Simulation summary

r2SCAN+rVV10 run on orthorhombic MnNpSn2S5 [Cmc21, orthorhombic] finished: formation enthalpy = -1.03 eV atom⁻¹
r2SCAN run on tetragonal Ba2MgZn4Ge3 [P-4m2, tetragonal] finished: formation enthalpy = -0.39 eV atom⁻¹
r2SCAN run on orthorhombic CaAg4Al [Cmmm, orthorhombic] finished: formation enthalpy = -0.22 eV atom⁻¹
r2SCAN run on rhombohedral Y8CSe3S4 [R-3m, rhombohedral] finished: formation enthalpy = -2.00 eV atom⁻¹
r2SCAN run on LaRuH5 [Immm] finished: formation enthalpy = -0.46 eV atom⁻¹
r2SCAN run on monoclinic AuSbO4 [C2/c, monoclinic] finished: formation enthalpy = -0.80 eV atom⁻¹
r2SCAN run on LaY3In4 [Pmma] finished: formation enthalpy = -0.60 eV atom⁻¹
r2SCAN run on Hf3Rh2Sn3 [P-62m] finished: formation enthalpy = -0.61 eV atom⁻¹
r2SCAN run on tetragonal Y5In [P4/mmm, tetragonal] finished: formation enthalpy = -0.19 eV atom⁻¹
r2SCAN run on orthorhombic Y2IrSb [Amm2, orthorhombic] finished: formation enthalpy = -1.02 eV atom⁻¹
r2SCAN run on rhombohedral YBe3P3 [R-3, rhombohedral] finished: formation enthalpy = -0.78 eV atom⁻¹
r2SCAN run on rhombohedral Na3Ag3ZnF8 [R-3m, rhombohedral] finished: formation enthalpy = -2.15 eV atom⁻¹
r2SCAN run on monoclinic Li4PbGeO6 [C2, monoclinic] finished: formation enthalpy = -1.83 eV atom⁻¹
r2SCAN+rVV10 run on monoclinic BiAt [C2/m, monoclinic] finished: formation enthalpy = -0.22 eV atom⁻¹
r2SCAN run on CrAlGe [P3212] finished: formation enthalpy = -0.04 eV atom⁻¹
r2SCAN run on orthorhombic La3CuSn2 [Pnma, orthorhombic] finished: formation enthalpy = -0.74 eV atom⁻¹
r2SCAN run on monoclinic Ba2Zn2Ga [C2/m, monoclinic] finished: formation enthalpy = -0.28 eV atom⁻¹
r2SCAN run on hexagonal Nb4C3As [P63/mmc, hexagonal] finished: formation enthalpy = -0.68 eV atom⁻¹
r2SCAN run on K3Au5Pb [Imma] finished: formation enthalpy = -0.36 eV atom⁻¹
r2SCAN run on cubic ScMgFe4 [F-43m, cubic] finished: formation enthalpy = -0.01 eV atom⁻¹
r2SCAN run on NaCa3(CO3)4 [R32] finished: formation enthalpy = -2.16 eV atom⁻¹
r2SCAN run on Ni2CoGa [C2/m] finished: formation enthalpy = -0.17 eV atom⁻¹
r2SCAN run on tetragonal Ba2AuZn3Sn4 [P-4m2, tetragonal] finished: formation enthalpy = -0.50 eV atom⁻¹
r2SCAN run on tetragonal Ni5IrZn4 [P4/mmm, tetragonal] finished: formation enthalpy = -0.18 eV atom⁻¹
r2SCAN+rVV10 run on C12H12N4O4Zn [P-1] finished: formation enthalpy = -0.14 eV atom⁻¹
r2SCAN run on monoclinic BaV2SiO8 [C2/m, monoclinic] finished: formation enthalpy = -2.85 eV atom⁻¹
r2SCAN run on tetragonal Pt7InBi2P2 [I4/mmm, tetragonal] finished: formation enthalpy = -0.50 eV atom⁻¹
r2SCAN+U run on triclinic La5NiRe3O16 [P-1, triclinic] finished: formation enthalpy = -2.87 eV atom⁻¹
r2SCAN run on monoclinic RaLu2F8 [C2/m, monoclinic] finished: formation enthalpy = -4.35 eV atom⁻¹
r2SCAN run on Mn5Al2SiB2 [P4/mbm] finished: formation enthalpy = -0.26 eV atom⁻¹
r2SCAN run on orthorhombic La4CO3 [Cmmm, orthorhombic] finished: formation enthalpy = -2.40 eV atom⁻¹
r2SCAN run on cubic Rb2LaNpO6 [Fm-3m, cubic] finished: formation enthalpy = -2.83 eV atom⁻¹